When anti-K2NiF4-type Ca4As2O is calculated with r²SCAN, the formation energy per atom is -1.96 eV per atom.
When ordered Hf0.5Zr0.5N (R-3m) is calculated with revTPSS, the formation energy per atom is -1.86 eV per atom.
When ZrSe3 (P2_1/m) is calculated with HSE06+D3, the formation energy per atom is -1.26 eV per atom.
When Ni4InSb12 (Im-3) is calculated with r²SCAN+rVV10, the formation energy per atom is -0.11 eV per atom.
We ran r²SCAN on Sc17IrMo3O36 (P1) and found that its formation energy per atom is -3.32 eV per atom.
We ran r²SCAN+U on Li16Mn7TiTe8O48 (R3) and found that its formation energy per atom is -1.81 eV per atom.
We ran r²SCAN on TaPd6Cu5 (Pmmm) and found that its formation energy per atom is -0.24 eV per atom.
When ordered Cd0.25Zn0.75O (I-42m) is calculated with HSE, the formation energy per atom is -1.39 eV per atom.
When Ba2Cd(BO3)2 (C2/m) is calculated with r²SCAN, the formation energy per atom is -2.69 eV per atom.
When Tb2TeSe2 (Immm) is calculated with r²SCAN+rVV10, the formation energy per atom is -2.01 eV per atom.
When AuOCl (R-3) is calculated with r²SCAN+rVV10, the formation energy per atom is -0.32 eV per atom.
When Cd2P2O7 (C2/m) is calculated with r²SCAN, the formation energy per atom is -2.12 eV per atom.
We ran r²SCAN+rVV10 on La3Mg7In4 (C2/m) and found that its formation energy per atom is -0.39 eV per atom.
When Bi3RuNb12O36 (P1) is calculated with r²SCAN, the formation energy per atom is -2.54 eV per atom.
We ran r²SCAN on Pu6TaO12 (R-3) and found that its formation energy per atom is -3.48 eV per atom.
We ran r²SCAN+rVV10 on Ca4RhSn (C2/c) and found that its formation energy per atom is -0.51 eV per atom.